| Crystal | System | Theory | Remark | net Mo GPC at 300 °C [atoms/nm²] | net Si GPC at 300 °C [atoms/nm²] |
|---|---|---|---|---|---|
| thermal ALD of MoSi2 on Mo/Si-terminated tetragonal MoSi2(110) from Mo((CH3)3CN)2(N(CH3)2)2, then SiHCl3, then H2 | doses: 10 Pa for 2 s then 100 Pa for 10 s then 100 Pa for 10 s, with 5 s purges | a mean-field microkinetic model on optB88-vdW//rev-vdW-DF2 (worse than guessing on published processes) | this model missed its lab check; growth from the precursor alone may be false; the model has no sink for the precursor's carbon, so any that stays limits growth; some by-products' volatility is assumed; saturation is unsure, as dense layers rebuild the surface; no growth of MoSi2, with solid Si3N4 favoured; that may be false, as this functional puts deposition too far uphill; not yet steady | 0.018 | 0.036 |